Calculated properties

compound & symmetry & system & method & total silicon spin population [electrons] & total zirconium spin population [electrons] \\
\hline
diamond cubic Si & Fd3̄m & Zrᵢ, charge +2, spin 1, about C3v symmetry & DD-PBE0 on HSE06 geometries & 1.42 & 0.58 \\